## ordered Hf₂Ge₀.₅Si₀.₅ (I422)
PET-OMat-S (machine-learned potential) results
remark: without LO-TO splitting
top optical phonon: 319 cm-1

## Fe₃Hf₂Ru₃Sn₃Ti (Imm2)
r²SCAN results
remark: without LO-TO splitting
top optical phonon: 263 cm-1